First-principles data

crystal & symmetry & system & method & result \\
\hline
Ag1 Co1 & P4/nmm & - & DFT (r2SCAN) & DOS within ~0.2 eV of E_F 0.592 states/eV per atom; avg. Fermi velocity v_F 4.719 10⁵ m/s; spin polarisation of the electronic states near the Fermi level -54.27 %; max. atomic spin moment m_s 2.006 μB \\
Ge1 Ni1 Pt1 Si1 & Pmn2_1 & in the unit cell of IrPtGeSi & AM05 & DOS within ~0.2 eV of E_F 0.354 states/eV per atom \\